DFT results

HfTiZnIn (space group P4mm) was studied in r2SCAN, where its formation energy relative to the convex hull equals 43 meV per atom.